Simulation summary

Formula & Space group & Method & States at Fermi level with spin-orbit coupling [per eV per atom] \\
\hline
In-Sn-Bi compound In$_{3}$Sn$_{3}$Bi & P$\bar{1}$, #2 & r²SCAN & 0.46 \\